RbSrTiNbO6 [Cm, #8] by perturbation theory for phonon-assisted absorption (PBEsol, moved to r²SCAN's band edges) -> phonon-assisted absorption coefficient 0.2 eV above the gap at 300 K 44.7 per cm, phonon-assisted absorption coefficient 0.2 eV above the gap at 10 K 16.2 per cm